Calculated properties

r2SCAN run on orthorhombic SrCrCoPdP3 [Pnma] finished: maximum local magnetic moment = 2.23 μ_B, saturation magnetic polarisation Js = 0.00 T, Fermi-level spin polarization magnitude = 0.00 %
r2SCAN run on MgNpRuO6 [P-1] (remark: the magnetic order is undecided) finished: magnetic moment per atom = 0.00 Bohr magnetons per atom
r2SCAN+U run on BaVSi2O6 [I4/m] finished: calculated density = 3.93 g cm⁻³, energy above the lowest-energy combination of other phases = 68 meV atom⁻¹
r2SCAN run on orthorhombic Ba2YGaTe5 [Cmc21] finished: rigidity modulus = 15 GPa, Young's modulus = 40 GPa